Computed values

| Crystal | Space group | Theory | Maximum absolute principal thermal expansivity at 300 K from HSE06 [ppm/K] |
|---|---|---|---|
| GaSiPN₄ | R3̄ | first-order quasi-harmonic phonons in HSE06 (with r2SCAN's k-mesh correction) | 2 |